Computed values

rhombohedral potassium niobium oxide (space group No. 160) (+1% uniaxial strain along [11-20]) was studied in HSE06@PBE, where its computed E_gap equals 4.1 eV. Within BLYP, tetragonal HfGeO4 (hafnium germanate) (space group No. 115) is found to have a computed E_gap of 0.5 eV. Within DFT (PBE), orthorhombic Re2W (space group No. 69) is found to have a computed E_gap of 0.0 eV. tetragonal SnTiSr2O6 (space group No. 123) (on the lattice of Ba2TiSnO6) was studied in DFT (PBE), where its computed E_gap equals 2.2 eV. Within PW91, tetragonal ordered Ca0.5Sr0.5TiO3 (space group No. 99) is found to have a computed E_gap of 1.8 eV. Within rev-vdW-DF2, AlBN2 (space group Cm) is found to have a computed E_gap of 1.7 eV. rhombohedral ordered Sn0.75Si0.25O2 (space group No. 148) was studied in hybrid DFT (HSE06), where its computed E_gap equals 3.0 eV. Within DFT (PBE), monoclinic ordered In0.5Ga1.5NAs (space group No. 6) (+1% uniaxial strain along [010]) is found to have a computed E_gap of 0.0 eV. hexagonal HgNaP (space group No. 186) was studied in PBE+D3(BJ), where its computed E_gap equals 0.0 eV. Within hybrid DFT (HSE06), monoclinic ordered In0.625Al0.375P0.5As0.5 (space group No. 8) is found to have a computed E_gap of 1.5 eV. Within GLLB-SC, orthorhombic Ga2AlSb3 (space group No. 44) (at 8 GPa) is found to have a computed E_gap of 1.3 eV. orthorhombic ZnCd2SeTe2 (space group No. 44) was studied in HSE06@PBE, where its computed E_gap equals 1.5 eV.